Fe, (0001)-cut slab, thickness t ≈ 10 Å; DFT (LDA) (remark: doubtful); DOS near EF (about ±0.2 eV) 1.681 states/eV per atom
pyrite-type CuS₂(001), 11.5 Å slab; r2SCAN+D3(BJ); DOS near EF (about ±0.2 eV) 0.427 states/eV per atom